We ran r²SCAN on TlCuSn2S4 (Cmcm) and found that its electric field gradient V_zz at Tl is 7.51 ×10²¹ V/m², its Tl quadrupolar asymmetry parameter η_Q is 0.51, its electric field gradient V_zz at Cu is 3.10 ×10²¹ V/m², its Cu quadrupolar asymmetry parameter η_Q is 0.60, its Cu NQCC (absolute value) is 16.5 MHz and its highest pure quadrupole resonance frequency of copper is 8.73 MHz. When sodium tetrachloroberyllate (Pnma) is calculated with r²SCAN, the electric field gradient V_zz at Be is -0.051 ×10²¹ V/m², the Be quadrupolar asymmetry parameter η_Q is 0.64, the Be NQCC (absolute value) is 0.066 MHz and the highest pure quadrupole resonance frequency of beryllium is 0.035 MHz. When Rb2LiCuH4 (Fddd) is calculated with r²SCAN, the electric field gradient V_zz at H is 0.51 ×10²¹ V/m², the H quadrupolar asymmetry parameter η_Q is 0.60, the H NQCC (absolute value) is 0.035 MHz and the highest pure quadrupole resonance frequency of hydrogen is 0.032 MHz. When MgAl3Ge3 (R-3) is calculated with r²SCAN, the electric field gradient V_zz at Mg is 0.20 ×10²¹ V/m², the Mg quadrupolar asymmetry parameter η_Q is 0.00, the Mg NQCC (absolute value) is 0.970 MHz, the highest pure quadrupole resonance frequency of magnesium is 0.291 MHz, the electric field gradient V_zz at Al is -0.50 ×10²¹ V/m² and the Al quadrupolar asymmetry parameter η_Q is 0.62. We ran r²SCAN on Ti3Ir4Al (Pmma) and found that its electric field gradient V_zz at Al is -0.51 ×10²¹ V/m², its Al quadrupolar asymmetry parameter η_Q is 0.84, its Al NQCC (absolute value) is 1.79 MHz and its highest pure quadrupole resonance frequency of aluminum is 0.487 MHz. When AgTiO(AsO4) (C2/c) is calculated with r²SCAN, the electric field gradient V_zz at Ag is 6.82 ×10²¹ V/m², the Ag quadrupolar asymmetry parameter η_Q is 0.29, the electric field gradient V_zz at Ti is -11.3 ×10²¹ V/m², the Ti quadrupolar asymmetry parameter η_Q is 0.20, the Ti NQCC (absolute value) is 67.2 MHz and the highest pure quadrupole resonance frequency of titanium is 14.3 MHz. We ran r²SCAN on NdZnB5O10 (P21/c) and found that its electric field gradient V_zz at Zn is 5.77 ×10²¹ V/m², its Zn quadrupolar asymmetry parameter η_Q is 0.30, its Zn NQCC (absolute value) is 17.0 MHz and its highest pure quadrupole resonance frequency of zinc is 5.02 MHz. When Mg7Ag2In (P3m1) is calculated with r²SCAN, the electric field gradient V_zz at In is 6.06 ×10²¹ V/m², the In quadrupolar asymmetry parameter η_Q is 0.00, the In NQCC (absolute value) is 113 MHz and the highest pure quadrupole resonance frequency of indium is 18.9 MHz.